DFT results

At the MACE-MPA-0 (machine-learned potential) level, the (100) surface of Ti3Zn2Ga (Cmmm) (5.9 Å film) shows an E_surf of 1.63 J/m2.
At the DFT (PBEsol) level, a (100)-oriented surface of Cl4 Cs2 F2 Ge1 (I4/mmm) (10.5 Å thick layer) shows an E_surf of 0.11 J/m2.
According to mBEEF, a (010)-oriented surface of Ge2 Mo1 Pt2 Si1 (Pmc2_1) (9.3 Å thick layer) (remark: doubtful: it includes the strain energy of another functional's geometry) has an E_surf of 2.43 J/m2.
At the r2SCAN+rVV10 level, the (100) surface of RhCo2Pt (I-4m2) (5.5 Å film) shows an E_surf of 2.64 J/m2.
According to HSE12, the (100) surface of W2Mo8Cr (C2/m) (7.6 Å film) (remark: doubtful: it includes the strain energy of another functional's geometry) has an E_surf of 4.10 J/m2.
At the MACE-MPA-0 (machine-learned potential) level, a (010)-oriented surface of Au2 Sn2 Sr1 (P2_1/m) (6.9 Å thick layer) shows an E_surf of 0.55 J/m2.
According to SevenNet-0 (machine-learned potential), the (11-20) surface of Mn4AlSnC2 (P-6m2) (4.4 Å film) (remark: not the ground state) has an E_surf of 1.66 J/m2.
According to DFT-LDA, the (001) surface of CuSn2 (Pnma) (5.9 Å film) has an E_surf of 0.52 J/m2.
At the DFT (PBEsol) level, a (100)-oriented surface of Cd4 S1 Se2 Te1 (I-42m) (15.3 Å thick layer) (remark: doubtful: the cell's symmetry or starting geometry may have kept it from a lower structure) shows an E_surf of 0.67 J/m2.
At the MACE-MPA-0 (machine-learned potential) level, a (11-20)-oriented surface of strontium metatantalate (SrTa2O6) (P-31m) (10.6 Å thick layer) shows an E_surf of 0.85 J/m2.
According to HSE06 hybrid DFT, the (010) surface of Ti2Nb3N5 (C2/m) (8.6 Å film) (remark: doubtful: it includes the strain energy of another functional's geometry) has an E_surf of 1.25 J/m2.
At the DFT (PBEsol) level, the (11-20) surface of AgCu3Al2 (P3m1) (8.2 Å film) shows an E_surf of 1.33 J/m2.
At the DFT-LDA level, a (110)-oriented surface of Al1 Ir1 Mg1 Zr1 (F-43m) (6.8 Å thick layer) (remark: doubtful: it includes the strain energy of another functional's geometry) shows an E_surf of 1.79 J/m2.
According to r2SCAN meta-GGA, a (001)-oriented surface of Au1 Ta4 (Fmmm) (11.3 Å thick layer) has an E_surf of 2.53 J/m2.
At the PET-OMat-S (machine-learned potential) level, a (110)-oriented surface of NbO-type tungsten mononitride (6.7 Å thick layer) shows an E_surf of 2.99 J/m2.
At the HSE06 hybrid DFT level, a (11-20)-oriented surface of Ga4 Ni3 Sr3 (R3m) (20.5 Å thick layer) (remark: doubtful: it includes the strain energy of another functional's geometry) shows an E_surf of 1.03 J/m2.
At the r2SCAN+rVV10 level, a (110)-oriented surface of Rh1 Ru1 Zr4 (P4/mmm) (9.3 Å thick layer) shows an E_surf of 2.02 J/m2.
According to HISS, the (100) surface of In2PAs (Pca21) (10.9 Å film) (remark: doubtful: it includes the strain energy of another functional's geometry) has an E_surf of 0.53 J/m2.
At the HSE06 hybrid DFT level, the (100) surface of BaNbRhAs2 (I-4m2) (6.1 Å film) (remark: doubtful: it includes the strain energy of another functional's geometry) shows an E_surf of 1.29 J/m2.
According to r2SCAN meta-GGA, a (001)-oriented surface of rutile hafnium oxide (8.0 Å thick layer) has an E_surf of 2.31 J/m2.
According to DFT-LDA, the (100) surface of ScZn2Ga2 (I4/mmm) (7.8 Å film) (remark: doubtful: it includes the strain energy of another functional's geometry) has an E_surf of 1.53 J/m2.
According to DFT (PBEsol), a (10-10)-oriented surface of Sc2 Ti1 Zn6 (P6/mmm) (19.2 Å thick layer) has an E_surf of 1.66 J/m2.
At the r2SCAN+rVV10 level, a (100)-oriented surface of Ca1 Ge1 Mg1 (P4/nmm) (13.1 Å thick layer) (remark: doubtful: it includes the strain energy of another functional's geometry) shows an E_surf of 1.04 J/m2.
According to EAM (force field), a (110)-oriented surface of Mo4 Ta5 (I4/mmm) (20.4 Å thick layer) has an E_surf of 2.15 J/m2.